Computed values

With r²SCAN+rVV10, we obtain for the reaction ZrCl4 → ZrCl3* + Cl* at a full inhibitor layer of butanethiol (bound by BuSH → C4H9S* + ½ H2; 5.6 per nm²) on pristine (100) surface of TiN (1.78 nm² cell) (remark: other bonds change too; the inhibitors move aside, over an unknown barrier; the reference layer relaxed to a lower form) a Bader charge of the reacting Zr atom at the transition state of 2.28 e and a Bader charge of the reacting Cl atom at the transition state of -0.69 e. Calculations on the reaction BuPO3H2 → O2P(OH)Bu* + H* (by O-H scission; BuPO3H2 = butylphosphonic acid) on hydroxylated m-ZrO2(-111) surface (4.5 bridging OH/nm²) (1.33 nm² cell) with r²SCAN+rVV10 yield a Bader charge of the reacting Zr atom at the transition state of 2.72 e and a Bader charge of the reacting H atom at the transition state of 0.66 e. With r²SCAN+rVV10, we obtain for the reaction Zr(NMe2)4 → Zr(NMe2)3* + NMe2* (Zr(NMe2)4 = tetrakis(dimethylamido)zirconium) on pristine Cu(111) (0.88 nm² cell) (remark: crowded by its periodic images) a Bader charge of the reacting Zr atom at the transition state of 2.22 e and a Bader charge of the reacting N atom at the transition state of -1.14 e. Calculations on the ligand transfer F* + SiCl2(CH3)2 → Cl* + SiFCl(CH3)2, which hands Cl to a top Zr atom (originally bonded to 6 F) on (100) face of β-ZrF4 (1.54 nm² cell) with r²SCAN+rVV10 yield a Bader charge of the reacting Zr atom at the transition state of 2.86 e, a Bader charge of the reacting F atom at the transition state of -0.78 e, a Bader charge of the reacting Si atom at the transition state of 2.90 e and a Bader charge of the reacting Cl atom at the transition state of -0.63 e.